First-principles data

[ωB97M-V//r2SCAN+rVV10] β-phase ZrF4(100), reaction Zr(NH2)3* + F* + NH3(g) → Zr(NH2)4* + HF(g) at a top Zr atom (originally bonded to 6 F), surface unit cell of 1.54 nm² (remark: not checked against measurements; a state may be metastable): reaction energy of the ligand's uptake = 1.24 eV
[ωB97M-V//r2SCAN+rVV10] amorphous HfF4, reaction Hf* + F* + Al(CH3)3(g) → Hf(CH3)* + AlF(CH3)2(g) at a top Hf atom (originally bonded to 6 F), 1.39 nm² cell (remark: not checked against measurements; one site of one small amorphous model): reaction energy of the ligand's uptake = 0.16 eV